Simulation summary

Compound; Space group; Case; Theory; Remark; Result
H_i near the o-Hf0.5Zr0.5O2(100)/a-SiO2 interface; -; 0.9 Å into the amorphous SiO2 from interface 1, bonded to 1 O at charge +1, bonded to 1 Si at charge -1, Fermi level at the VBM of orthorhombic Hf0.5Zr0.5O2, against H2 molecules; DFT (r2SCAN); "one site in one model; the H stays a proton, with its electrons on the stack's own atoms; not checked against measurements"; formation energy (charge 0) 1.80 eV
Al-substituted rutile TiO2 with interstitial hydrogen (8-f.u. supercell, 1 Al_Ti, 1 H_i); -; SnO2-clamped (101) epitaxial film, most stable arrangement identified, space group P1, ideal rutile axis convention, fixed-strain monodomain values at 0 K; r2SCAN+rVV10 with PBEsol's Born charges and ε∞; "this method missed its lab check; for one orientation of the dopants; the cell is polar, so this may be a frozen ferroelectric's response; undoped rutile TiO2 comes out much too soft"; "mean static permittivity 82.3; static permittivity normal to the film 72.1; static permittivity along a 58.0; static permittivity along b 66.6; static permittivity along c 122"
CdTe; F-43m; (110) antiphase boundary, slid off the ideal structure parallel to the fault plane, biaxially compressed by 2% in that plane; HSE06 on r2SCAN geometries; not checked against measurements; fault energy 1051 mJ/m²
polar orthorhombic (Pca21) HfO2 with Ce on 6.25% of the cation sites; -; (001) film at +2% biaxial strain, one quasi-random Hf30Ce2O64 cell, uniform polarization reversal with oxygen crossing the cation planes, through Pbcm; DFT (r2SCAN); not checked against measurements; "switching barrier 188.8 meV per formula unit; energy of the reversed state relative to the start, with the dopants left in place -0.1 meV per formula unit; spontaneous polarization (half the charge switched along c) 74.3 μC/cm²"
hydrogenated amorphous silicon, with 10% H (modelled as H12Si108); -; one H2O molecule, at one cell's lowest site, centred 2.66 Å from the nearest atom of the undisturbed glass, closest contact H to H 1.77 Å; r2SCAN+rVV10; "not checked against measurements; a learned potential made the glass; bonds of the glass change; for the intact gas, which may also react with the glass"; "solution energy (from the free gas, negative if bound) -0.63 eV; zero-point correction to the solution energy 0.09 eV"
Ru(0001) (clean surface); -; "reaction [C5H6O2]H* + Ti(NMe2)4 → [C5H6O2]Ti(NMe2)3* + HNMe2 (Ti(NMe2)4 = tetrakis(dimethylamido)titanium) at a full inhibitor layer of acetylacetone (enol) (bound by Hacac → C5H7O2* + ½ H2; 2.5 per nm²), less one molecule per cell,, surface cell area 1.57 nm², p = 10 Pa"; transition-state theory on r2SCAN+rVV10; "not checked against measurements; with estimated vibrations"; "log10 of the net rate per site in s⁻¹, ignoring competing reactions (150 °C) 4.2; log10 of the net rate per site in s⁻¹, ignoring competing reactions (250 °C) 3.8; log10 of the net rate per site in s⁻¹, ignoring competing reactions (350 °C) 2.3"
pair of neutral Se and Sb atoms in vacuum; -; most stable electronic state found within the spin-unrestricted approach; scalar-relativistic r2SCAN; -; "net number of unpaired spins (0.8 Å apart) 1; net number of unpaired spins (0.9 Å apart) 1; net number of unpaired spins (1 Å apart) 1; net number of unpaired spins (1.1 Å apart) 1; net number of unpaired spins (1.2 Å apart) 1; net number of unpaired spins (1.3 Å apart) 1"
amorphous 1:1:4 indium-gallium-zinc oxide; -; "O atom (of a hydroxyl; neighbours Zn at 1.99 Å (which has 4 O), Zn at 2.04 Å (5 O), Zn at 2.14 Å (5 O); H at 0.984 Å; 0.98 Å from the defect) at interstitial H (charge +1; as a hydroxyl; nearest metals Zn at 2.3 Å, Zn at 2.4 Å, Zn at 2.4 Å, Zn at 2.6 Å and Zn at 2.7 Å), 1 eV smearing, energy calibration from the experimental ZnO peak position"; r2SCAN with half a core hole; "such values missed their lab check; a learned potential made the glass; includes a lasting rearrangement of the glass"; "onset of the O K-edge absorption (where the cross-section reaches 0.25 Mb) 534.09 eV; centroid of the O K-edge absorption (over 528 to 548 eV) 540.17 eV; peak energy of the O K-edge absorption (1st of 2 peaks) 539.6 eV; peak energy of the O K-edge absorption (2nd of 2 peaks) 545.1 eV"